DFT results

Q: What does r2SCAN+rVV10 give for BiYbSr$_{2}$Na$_{3}$As$_{2}$ (space group #38)?
A: The E$_{F}$-referenced center of mass of the occupied Bi 6p partial DOS is -2.65 eV, the number of electrons in occupied 4s states per As atom is 1.7, the E$_{F}$-referenced center of mass of the occupied As 4s partial DOS is -10.73 eV, the number of electrons in occupied 4p states per As atom is 4.6 and the E$_{F}$-referenced center of mass of the occupied As 4p partial DOS is -2.64 eV.